Simulation summary

GGA-PBEsol run on polar orthorhombic (Pca21) ZrO2 with Ge on 6.25% of the cation sites, (001) film at -1% biaxial strain, one quasi-random Zr30Ge2O64 cell (remark: not checked against measurements) finished: lattice constant a = 5.226 Å, lattice constant b = 4.982 Å, lattice constant c = 5.091 Å
scalar-relativistic r2SCAN run on isolated neutral Na–W atom pair, lowest state found, E_int/V_nn, with V_nn the nuclear repulsion energy (remark: not checked against measurements; lacks spin-orbit coupling, which matters here) finished: screening function (2.6 Å apart) = -0.000143
B2GP-PLYP-D3(BJ)//ωB97X-D3(BJ) run on gas-phase DEA channel Si(CF3)Cl2 + e⁻ → SiCl2⁻ + CF3 (remark: not checked against measurements) finished: thermochemical threshold energy at 0 K = 0.52 eV
r2SCAN on r2SCAN+rVV10 geometries run on hydrogen-passivated Si(111) surface with one H per outermost Si atom, O atom (in C2H5O2; bonded to H and C) of reacted acetic acid (turned into C2H5O2 (with H from the slab, on Si)), at a coverage of 0.87/nm² (remark: other products may be lower) finished: Bader charge of O (ground state) = -1.19 e, Bader charge of O (with the core hole, counting its charge) = -0.90 e, adsorbate's gain of Bader electrons with the core hole (which overstates the charge transfer) = 0.13
r²SCAN run on low-density amorphous structure of InGaZnO4 at 5.53 grams per cubic centimetre, O atom (bonded to 1 In, 1 Ga and 1 Zn; to 2 In, 1 Ga and 1 Zn without the defect; 2.88 Å from the defect) at an O vacancy holding one H (charge -1; as H on metal; the missing O was bonded to 2 In, 1 Ga and 1 Zn; nearest metals Zn at 1.6 Å, In at 2.0 Å, In at 2.7 Å, Ga at 3.3 Å and Zn at 3.4 Å) (remark: such values missed their lab check; a learned potential made the glass; metals trap two of the electrons, and in HSE06 such forms are almost never as stable as charge +1; includes a lasting rearrangement of the glass; the sign means little, as η is near 1) finished: quadrupole coupling C_Q of ¹⁷O = 5.65 MHz, field-gradient asymmetry η = 0.96
r2SCAN + a Boltzmann size-effect model run on YAu2 (space group I4/mmm), (001) top surface, current along [100], single crystal with fully diffuse surfaces (remark: not checked against measurements; its bulk resistivity comes from a calculation that missed its lab check) finished: thin-film resistivity at 295 K (5 nm thick) = 23.9 μΩ cm, thin-film resistivity at 295 K (10 nm thick) = 18.5 μΩ cm, thin-film resistivity at 295 K (20 nm thick) = 15.4 μΩ cm
harmonic transition-state theory on r2SCAN+rVV10//rev-vdW-DF2 run on surface reaction AlI3* + NiCl2* ⟶ AlClI3* + NiCl* on the Al/Ni-terminated NiAl(110) slab (remark: the same calculation in rev-vdW-DF2 missed its lab check on barriers; close to its periodic image, so may depend on the cell's size; only an estimate, as no saddle converged; further bonds break past the saddle) finished: log10 of the forward rate constant in s⁻¹ (200 °C, per site at unit coverages) = 9.2, log10 of the forward rate constant in s⁻¹ (300 °C, per site at unit coverages) = 9.7, log10 of the forward rate constant in s⁻¹ (400 °C, per site at unit coverages) = 10.0
PBE0-D3(BJ) run on gaseous HF finished: F-H distance = 0.92 Å